Simulation summary

MACE-MPA-0 (machine-learned potential) run on tetragonal BaSr₂MgO [P4/mmm] (remark: without LO-TO splitting) finished: ω_max(Γ) = 167 cm⁻¹
MACE-MPA-0 (machine-learned potential) run on orthorhombic MoZn₅ [Cmmm] (remark: without LO-TO splitting) finished: ω_max(Γ) = 205 cm⁻¹